{"formula": "O8TiVW2", "sg": "Imm2", "xc": "DFT-PBEsol", "density of states within about 0.4 eV of the Fermi energy [states/eV per atom]": 0.509}
{"formula": "Hf3Mo4Si4Zr", "sg": "Pm", "xc": "r²SCAN+SOC", "density of states within about 0.4 eV of the Fermi energy [states/eV per atom]": 0.414}
{"formula": "Ga3PtY4", "sg": "P1", "xc": "HISS", "density of states within about 0.4 eV of the Fermi energy [states/eV per atom]": 0.499}
{"formula": "MoN4W3", "sg": "Pmn21", "xc": "hybrid DFT (HSE06)", "density of states within about 0.4 eV of the Fermi energy [states/eV per atom]": 0.443}
{"formula": "Ta5GaSi2", "sg": "I4/mcm", "xc": "DFT-PBEsol", "density of states within about 0.4 eV of the Fermi energy [states/eV per atom]": 0.289}
{"formula": "Cu5Ni3", "sg": "Fmmm", "xc": "DFT (r2SCAN)", "density of states within about 0.4 eV of the Fermi energy [states/eV per atom]": 1.011}
{"formula": "Nb3S4", "sg": "P63/m", "xc": "r²SCAN+rVV10", "density of states within about 0.4 eV of the Fermi energy [states/eV per atom]": 0.407}
{"formula": "In2OSc4", "sg": "I4/mmm", "xc": "r²SCAN+D3(BJ)", "density of states within about 0.4 eV of the Fermi energy [states/eV per atom]": 0.539}